Computed values

RPBE//r2SCAN+rVV10 predicts that the reaction Ge2H6(g) → GeH3* + GeH3* (dissociative adsorption) at the two atoms of one dimer (bare Si and bare Si) on otherwise bromine-covered silicon (001)-(2×1) surface (surface cell area 2.36 nm²) (remark: not checked against measurements) has an adsorption energy before reaction (negative if bound) of 0.10 eV and a reaction energy (from the separated reactants to the product) of -1.16 eV.
rev-vdW-DF2//r2SCAN+rVV10 gives the reaction O-HfCl3* + MeOH → O-HfCl2(OMe)* + HCl (co-reactant's ligand exchange; following O-H* + HfCl4 → O-HfCl3* + HCl; the grafted Hf is bonded to one O and one OH of the surface) on α-cristobalite SiO2(101) with 4.9 single silanols per nm² (1.63 nm² cell) (remark: not checked against measurements) an adsorption energy before reaction (negative if bound) of -1.08 eV, a reaction energy (from the separated reactants to the separated products) of 0.12 eV, a reaction energy (from the separated reactants to the separated products, at the best site found) of 0.00 eV, a reaction energy (from the separated reactants to the adsorbed products, before desorption) of -0.23 eV and a desorption energy of the gaseous product of 0.35 eV.
HSE06-D3(BJ)//r2SCAN+rVV10 with a CCSD(T) cluster correction predicts that the reaction H2O(g) → OH* + H* (dissociative adsorption) at two bonded surface atoms (bare Ge and bare Ge) on H/Ge(110) surface, H-covered everywhere but the reaction site (surface cell area 1.36 nm²) (remark: not checked against measurements) has an adsorption energy before reaction (negative if bound) of -0.64 eV and a reaction energy (from the separated reactants to the product) of -1.42 eV.
rev-vdW-DF2//r2SCAN+rVV10 gives the reaction SnH4(g) + H* → SnH3* + H2(g) (exchange with a surface group; the two bonds swap partners) at a surface Ge atom next to Si on H-covered Si(001)-2×1 (2.36 nm² cell) (remark: not checked against measurements) an adsorption energy before reaction (negative if bound) of -0.22 eV, a reaction energy (from the separated reactants to the separated products) of -0.69 eV, a reaction energy (from the separated reactants to the adsorbed products, before desorption) of -0.71 eV and a desorption energy of the gaseous product of 0.03 eV.
RPBE//r2SCAN+rVV10 gives the reaction Ru(EtCp)2 → C14H17Ru* + H* (dissociative adsorption) on Ir(111), with a quarter layer of O in fcc hollows (2×2) (surface cell area 1.02 nm²) (remark: not checked against measurements) an adsorption energy before reaction (negative if bound) of 0.48 eV, a reaction energy (from the separated reactants to the product) of 1.20 eV and a reaction energy (from the separated reactants to the product, at the best site found) of 1.04 eV.
ωB97M-V//r2SCAN+rVV10 predicts that the reaction Al(CH3)3(g) → Al(CH3)2* + CH3* (dissociative adsorption; Al(CH3)2 goes to the N rest atom and CH3 to the Ga adatom) at an adatom and the nearest rest atom (bare Ga and bare N) on clean GaN(000-1) 2x2, Ga adatom model (surface cell area 1.05 nm²) (remark: not checked against measurements) has an adsorption energy before reaction (negative if bound) of -3.09 eV and a reaction energy (from the separated reactants to the product) of -4.26 eV.
rev-vdW-DF2//r2SCAN+rVV10 predicts that the reaction Hf-N-H* + Si2Cl6 → Hf-N-Si(SiCl3)Cl2* + HCl (next cycle's ligand exchange; following N-H* + HfCl4 → N-HfCl3* + HCl and then N-HfCl3* + NH3 → N-HfCl2(NH2)* + HCl and then N-HfCl2(NH2)* + NH3 → N-HfCl(NH2)2* + HCl and then N-HfCl(NH2)2* + NH3 → N-Hf(NH2)3* + HCl; the grafted Hf is bonded to one N and two NH2 of the surface; SiCl3 = trichlorosilyl) on β-Si3N4(0001) surface with 6.0 NH2/nm² and 6.0 NH/nm² (surface cell area 1.50 nm²) (remark: not checked against measurements) has an adsorption energy before reaction (negative if bound) of -1.59 eV, a reaction energy (from the separated reactants to the separated products) of -0.51 eV and a reaction energy (from the separated reactants to the separated products, at the best site found) of -1.14 eV.